First-principles data

a single Co adatom on Cu(110) under 3% of biaxial tension | transition-state theory on PBEsol with r2SCAN+rVV10's prefactor (remark: not checked against measurements; the adatom is metastable, as it's lower once it enters or rearranges the surface; the prefactor is assumed, and may be tenfold off) | adatom-surface atom exchange rate per path at 25 °C: 1.1e+06 s⁻¹ | adatom-surface atom exchange rate per path at 100 °C: 2.1e+07 s⁻¹ | adatom-surface atom exchange rate per path at 250 °C: 5.8e+08 s⁻¹ | adatom-surface atom exchange rate per path at 400 °C: 3.7e+09 s⁻¹